Calculations on Sc on Si's site next to interstitial F in 4H-SiC (P63mc) (4H polytype, charge -2, Cs symmetry, atom: the defect's F, with 3 Si, 1 Sc and 4 C as neighbours) with r²SCAN yield a highest local vibrational mode (LVM) frequency with only this atom allowed to move of 491 cm^-1, a single-atom vibrational frequency along the axis of intermediate stiffness with all other atoms frozen of 488 cm^-1 and a single-atom vibrational frequency in the softest direction with all other atoms frozen of 393 cm^-1.